First-principles data

PbN2S2 [P212121] by r2SCAN+rVV10 => mean Bader charge on lead atoms 1.19 e, mean Bader charge on nitrogen atoms -1.50 e, mean Bader charge on sulfur atoms 0.91 e
Mn3La2BaO9 [P-3c1] by r2SCAN+U => per-atom electron population of the occupied Mn(3d) states 4.9, occupied Mn 3d band center relative to the Fermi level -4.41 eV, per-atom electron population of the occupied O(2p) states 5.0, occupied O 2p band center relative to the Fermi level -3.62 eV
GaFeNd3Se7 [P63] by DFT-r2SCAN => electron mass parallel to the c-axis 2.0 m_0
ordered AuInSe1.5S0.5 [C2] by r2SCAN+rVV10 => elastic stiffness constant C11 37.3 GPa, elastic stiffness constant C12 29.0 GPa, elastic stiffness constant C13 16.3 GPa, elastic stiffness constant C22 51.8 GPa, elastic stiffness constant C23 27.0 GPa, elastic stiffness constant C33 57.5 GPa
CoZr2S4 [Cm] by DFT-r2SCAN => effective mass of holes at 2° to the a-axis 1.5 m_0, hole mass along the b-axis 1.7 m_0, effective mass of holes at 2° to the ab-plane normal 6.0 m_0
Ga4Ru5Ge [P4/mmm] by DFT-r2SCAN => distance between the nearest ruthenium and germanium atoms 2.57 Å, distance between the nearest ruthenium and gallium atoms 2.58 Å
RhCa2F8 [C2/m] by DFT-r2SCAN => effective density of states for holes at T = 300 K 1.3e+21 per cm³, energy offset ΔE to the next same-spin valence band 0.30 eV, separation of the valence-band edges of the two spin channels 0.28 eV
Rb3B12H12At [R-3m] by DFT-r2SCAN => avg. Bader vol. (Rb) 29.3 Å^3, avg. Bader vol. (B) 6.8 Å^3, avg. Bader vol. (H) 11.6 Å^3, avg. Bader vol. (At) 55.7 Å^3
PaNa3Ge2S6 [C2/m] by DFT-r2SCAN => electron density-of-states effective mass 16 m_0, conduction-band effective DOS at 300 K 1.6e+21 per cm³, E_CB2 − E_CB1 0.06 eV, effective mass of holes 0.92 m_0, density of states effective mass of holes 3.2 m_0, effective density of states for holes at T = 300 K 1.4e+20 per cm³
PuCuAgS3 [P-1] by DFT-r2SCAN => net spin moment 0.67 μ_B/atom
Pt8RhY3 [R3m] by DFT-r2SCAN => DOS at EF with SOC 0.83 per eV per atom, SOC-corrected cohesive energy 5.80 eV per atom
TlNi4Yb [F-43m] by DFT-r2SCAN => V/N 14.2 Å3/atom